* pair of neutral Na and Al atoms in vacuum, lowest-energy electronic state found: scalar-relativistic r²SCAN HOMO level at 0.1 Å separation -1.26 eV, HOMO level at 0.125 Å separation -2.37 eV, HOMO level at 0.15 Å separation -4.63 eV, HOMO level at 0.2 Å separation -10.38 eV, HOMO level at 0.25 Å separation -9.81 eV, HOMO level at 0.3 Å separation -8.83 eV
* pair of neutral C and Ca atoms in vacuum, lowest-energy electronic state found: scalar-relativistic r²SCAN HOMO level at 0.8 Å separation -4.88 eV, HOMO level at 0.9 Å separation -4.94 eV, HOMO level at 1 Å separation -4.91 eV, HOMO level at 1.1 Å separation -4.72 eV, HOMO level at 1.2 Å separation -4.38 eV, HOMO level at 1.3 Å separation -4.00 eV
* pair of neutral I and Ta atoms in vacuum, lowest-energy electronic state found: scalar-relativistic r²SCAN HOMO level at 0.9 Å separation -4.28 eV, HOMO level at 1 Å separation -4.43 eV, HOMO level at 1.1 Å separation -4.60 eV, HOMO level at 1.2 Å separation -4.45 eV, HOMO level at 1.3 Å separation -3.67 eV, HOMO level at 1.4 Å separation -3.55 eV
* pair of neutral Sc and W atoms in vacuum, lowest-energy electronic state found: scalar-relativistic r²SCAN HOMO level at 0.7 Å separation -4.72 eV, HOMO level at 0.8 Å separation -5.51 eV, HOMO level at 0.9 Å separation -5.11 eV, HOMO level at 1 Å separation -4.63 eV, HOMO level at 1.1 Å separation -4.38 eV, HOMO level at 1.2 Å separation -4.31 eV
* pair of neutral Ge and Y atoms in vacuum, lowest-energy electronic state found: scalar-relativistic r²SCAN HOMO level at 0.3 Å separation -3.42 eV, HOMO level at 0.35 Å separation -2.89 eV, HOMO level at 0.4 Å separation -2.52 eV, HOMO level at 0.45 Å separation -3.28 eV, HOMO level at 0.5 Å separation -3.88 eV, HOMO level at 0.6 Å separation -3.26 eV
* pair of neutral P and Mn atoms in vacuum, lowest-energy electronic state found: scalar-relativistic r²SCAN HOMO level at 1.1 Å separation -3.67 eV, HOMO level at 1.2 Å separation -3.63 eV, HOMO level at 1.3 Å separation -3.89 eV, HOMO level at 1.4 Å separation -4.29 eV, HOMO level at 1.5 Å separation -4.07 eV, HOMO level at 1.6 Å separation -4.20 eV
* pair of neutral Ti and Rb atoms in vacuum, lowest-energy electronic state found: scalar-relativistic r²SCAN HOMO level at 0.25 Å separation -1.82 eV, HOMO level at 0.3 Å separation -3.15 eV, HOMO level at 0.35 Å separation -3.32 eV, HOMO level at 0.4 Å separation -2.33 eV, HOMO level at 0.45 Å separation -2.35 eV, HOMO level at 0.5 Å separation -2.44 eV
* pair of neutral Sn and I atoms in vacuum, lowest-energy electronic state found: scalar-relativistic r²SCAN HOMO level at 0.8 Å separation -3.00 eV, HOMO level at 0.9 Å separation -2.24 eV, HOMO level at 1 Å separation -2.19 eV, HOMO level at 1.1 Å separation -2.38 eV, HOMO level at 1.2 Å separation -2.56 eV, HOMO level at 1.3 Å separation -2.72 eV
* pair of neutral Ag and Pt atoms in vacuum, lowest-energy electronic state found: scalar-relativistic r²SCAN HOMO level at 0.4 Å separation -3.96 eV, HOMO level at 0.45 Å separation -4.92 eV, HOMO level at 0.5 Å separation -5.10 eV, HOMO level at 0.6 Å separation -6.14 eV, HOMO level at 0.7 Å separation -6.18 eV, HOMO level at 0.8 Å separation -6.30 eV
* pair of neutral Y and Ta atoms in vacuum, lowest-energy electronic state found: scalar-relativistic r²SCAN HOMO level at 0.35 Å separation -3.41 eV, HOMO level at 0.4 Å separation -5.06 eV, HOMO level at 0.45 Å separation -5.85 eV, HOMO level at 0.5 Å separation -6.28 eV, HOMO level at 0.6 Å separation -6.25 eV, HOMO level at 0.7 Å separation -5.87 eV
* pair of neutral Li and Ar atoms in vacuum, lowest-energy electronic state found: scalar-relativistic r²SCAN HOMO level at 0.6 Å separation -2.72 eV, HOMO level at 0.7 Å separation -3.08 eV, HOMO level at 0.8 Å separation -3.47 eV, HOMO level at 0.9 Å separation -3.39 eV, HOMO level at 1 Å separation -3.17 eV, HOMO level at 1.1 Å separation -3.00 eV
* pair of neutral Br and Rb atoms in vacuum, lowest-energy electronic state found: scalar-relativistic r²SCAN HOMO level at 0.3 Å separation -5.28 eV, HOMO level at 0.35 Å separation -4.64 eV, HOMO level at 0.4 Å separation -3.78 eV, HOMO level at 0.45 Å separation -4.54 eV, HOMO level at 0.5 Å separation -5.21 eV, HOMO level at 0.6 Å separation -4.36 eV
* pair of neutral Na and Bi atoms in vacuum, lowest-energy electronic state found: scalar-relativistic r²SCAN HOMO level at 0.25 Å separation -2.64 eV, HOMO level at 0.3 Å separation -3.64 eV, HOMO level at 0.35 Å separation -5.84 eV, HOMO level at 0.4 Å separation -6.75 eV, HOMO level at 0.45 Å separation -6.16 eV, HOMO level at 0.5 Å separation -5.53 eV
* pair of neutral Be and Ba atoms in vacuum, lowest-energy electronic state found: scalar-relativistic r²SCAN HOMO level at 0.9 Å separation -2.72 eV, HOMO level at 1 Å separation -2.65 eV, HOMO level at 1.1 Å separation -2.58 eV, HOMO level at 1.2 Å separation -2.54 eV, HOMO level at 1.3 Å separation -2.51 eV, HOMO level at 1.4 Å separation -3.19 eV
* an isolated pair of neutral Ne and Rb atoms, lowest electronic state found: scalar-relativistic r²SCAN HOMO level at 0.5 Å separation -3.44 eV, HOMO level at 0.6 Å separation -2.38 eV, HOMO level at 0.7 Å separation -1.39 eV, HOMO level at 0.8 Å separation -2.41 eV, HOMO level at 0.9 Å separation -2.45 eV, HOMO level at 1 Å separation -2.47 eV
* an isolated pair of neutral S and Sr atoms, lowest electronic state found: scalar-relativistic r²SCAN HOMO level at 1.8 Å separation -3.32 eV, HOMO level at 2 Å separation -3.85 eV, HOMO level at 2.2 Å separation -4.12 eV
* an isolated pair of neutral Al and Zn atoms, lowest electronic state found: scalar-relativistic r²SCAN HOMO level at 1.1 Å separation -5.52 eV, HOMO level at 1.2 Å separation -5.30 eV, HOMO level at 1.3 Å separation -5.10 eV, HOMO level at 1.4 Å separation -4.93 eV, HOMO level at 1.5 Å separation -4.78 eV, HOMO level at 1.6 Å separation -4.66 eV
* an isolated pair of neutral Na and Ba atoms, lowest electronic state found: scalar-relativistic r²SCAN HOMO level at 3 Å separation -2.29 eV, HOMO level at 3.25 Å separation -2.61 eV, HOMO level at 3.5 Å separation -2.65 eV
* pair of neutral Si and As atoms in vacuum, lowest-energy electronic state found: scalar-relativistic r²SCAN HOMO level at 0.2 Å separation -4.62 eV, HOMO level at 0.25 Å separation -3.58 eV, HOMO level at 0.3 Å separation -3.45 eV, HOMO level at 0.35 Å separation -3.63 eV, HOMO level at 0.4 Å separation -3.33 eV, HOMO level at 0.45 Å separation -2.46 eV
* pair of neutral Ne and Ir atoms in vacuum, lowest-energy electronic state found: scalar-relativistic r²SCAN HOMO level at 1.2 Å separation -3.59 eV, HOMO level at 1.3 Å separation -4.16 eV, HOMO level at 1.4 Å separation -4.62 eV, HOMO level at 1.5 Å separation -4.82 eV, HOMO level at 1.6 Å separation -5.03 eV, HOMO level at 1.8 Å separation -4.98 eV
* pair of neutral Ti and Hf atoms in vacuum, lowest-energy electronic state found: scalar-relativistic r²SCAN HOMO level at 1.3 Å separation -3.42 eV, HOMO level at 1.4 Å separation -3.17 eV, HOMO level at 1.5 Å separation -2.80 eV, HOMO level at 1.6 Å separation -2.63 eV, HOMO level at 1.8 Å separation -3.22 eV, HOMO level at 2 Å separation -2.96 eV
* an isolated pair of neutral Mn and Y atoms, lowest electronic state found: scalar-relativistic r²SCAN HOMO level at 0.6 Å separation -3.10 eV, HOMO level at 0.7 Å separation -2.81 eV, HOMO level at 0.8 Å separation -2.77 eV, HOMO level at 0.9 Å separation -4.45 eV, HOMO level at 1 Å separation -5.47 eV, HOMO level at 1.1 Å separation -4.13 eV
* pair of neutral B and W atoms in vacuum, lowest-energy electronic state found: scalar-relativistic r²SCAN HOMO level at 0.15 Å separation -5.41 eV, HOMO level at 0.2 Å separation -4.95 eV, HOMO level at 0.25 Å separation -6.19 eV, HOMO level at 0.3 Å separation -6.23 eV, HOMO level at 0.35 Å separation -5.35 eV, HOMO level at 0.4 Å separation -4.50 eV
* pair of neutral P and Sn atoms in vacuum, lowest-energy electronic state found: scalar-relativistic r²SCAN HOMO level at 1.2 Å separation -4.21 eV, HOMO level at 1.3 Å separation -4.53 eV, HOMO level at 1.4 Å separation -4.91 eV, HOMO level at 1.5 Å separation -5.30 eV, HOMO level at 1.6 Å separation -5.67 eV, HOMO level at 1.8 Å separation -6.24 eV